Calculated properties

r²SCAN run on La2Ru3Ge5 (space group Ibam), crystal structure from r2SCAN, cell edges c, a, b in order of increasing length finished: areal ballistic conductance for transport normal to the (001) plane = 0.119 ×10¹⁵ S/m², areal ballistic conductance for transport normal to the (100) plane = 0.0928 ×10¹⁵ S/m², areal ballistic conductance for transport normal to the (010) plane = 0.0671 ×10¹⁵ S/m², areal ballistic conductance for transport normal to the (110) plane = 0.0872 ×10¹⁵ S/m², areal ballistic conductance for transport normal to the (101) plane = 0.118 ×10¹⁵ S/m², areal ballistic conductance for transport normal to the (011) plane = 0.112 ×10¹⁵ S/m²
scalar-relativistic ωB97M-V run on isolated neutral Al–Sr atom pair, lowest-energy electronic solution found, vs. two non-interacting atoms (remark: not checked against measurements) finished: interaction potential at an internuclear distance of 0.2 Å = 9326.9 eV, interaction potential at an internuclear distance of 0.25 Å = 5792.3 eV, interaction potential at an internuclear distance of 0.3 Å = 3773.1 eV, interaction potential at an internuclear distance of 0.35 Å = 2581.6 eV, interaction potential at an internuclear distance of 0.4 Å = 1847.7 eV, interaction potential at an internuclear distance of 0.45 Å = 1369.7 eV
rev-vdW-DF2 run on CCN adsorbed on Si-terminated CoSi2(111) (remark: this method missed its lab check) finished: formation energy (gas-phase references: CH4, NH3, H2) = 4.57 eV
LAK on r2SCAN geometries run on amorphous In-Ga-Zn-O (In:Ga:Zn = 3:1:1), In atom (neighbours O at 2.10, 2.14, 2.16, 2.31, 2.37 and 2.38 Å; nearest metal In at 3.34 Å; 4.77 Å from the defect) at an O vacancy (charge +1; the missing O was bonded to 3 In and 1 Ga; nearest metals Ga at 1.7 Å, In at 2.2 Å, In at 2.5 Å, In at 2.9 Å and In at 3.4 Å) (remark: not checked against measurements; a learned potential made the glass; the isotropic part lacks core polarization; this form is never the stable one in HSE06) finished: ¹¹⁵In hyperfine tensor average (Axx + Ayy + Azz)/3 = 48.7 MHz, ¹¹⁵In hyperfine coupling tensor principal component (smallest in magnitude) = 46.7 MHz, principal value of A(¹¹⁵In) with the second-largest magnitude = 47.1 MHz, ¹¹⁵In hyperfine coupling tensor principal component (largest in magnitude) = 52.3 MHz
ωB97M(2)//PBE0-D3(BJ) run on gas-phase reaction Ga(nBu)Cl2 → GaHCl2 + C4H8, C4H8: 1-butene (remark: not checked against measurements) finished: reaction enthalpy at 298 K = 123.0 kJ/mol
RPBE ΔSCF on r2SCAN+rVV10 geometries run on Ru(0001)-(2×2) with 0.25 ML of O in hcp sites, surface O atom (bonded to Ru, and to Si of the adsorbate; 0.8 Å above the adsorbate-free surface's top heavy atom) beside reacted SiHCl3 (split into Cl2Si (on O and Ru), H (on Ru) and Cl (on Ru)), surface concentration Γ = 0.99 nm⁻² (remark: its lab check passed, but had no case like this; other products may be lower) finished: binding energy of the O 1s photoemission line (zero at the Fermi level, calibrated using one measured line) = 529.28 eV
GGA-PBEsol run on a single Cu adatom on Cu(111) with Ag in a quarter of its top layer (remark: the same calculation in r2SCAN+rVV10 missed its lab check on metal adatoms; the added element's arrangement is assumed) finished: adatom adsorption energy E_ads (gas-phase atom as zero, negative if bound) = -3.244 eV
HSE06 on r2SCAN geometries run on amorphous InGaZnO4, O atom (of a hydroxyl; neighbours Ga at 1.94 Å (which has 5 O), Zn at 2.25 Å (5 O), In at 2.39 Å (5 O); H at 0.969 Å; 0.97 Å from the defect) at an O vacancy holding two H (charge +2; as one H on metal and a hydroxyl; the missing O was bonded to 3 In and 1 Zn; nearest metals In at 2.0 Å, In at 2.3 Å, In at 2.4 Å, Zn at 2.4 Å and Zn at 3.0 Å) (remark: such values missed their lab check; a learned potential made the glass) finished: C_Q(¹⁷O) = -6.56 MHz, asymmetry ηQ of the quadrupole coupling tensor = 0.79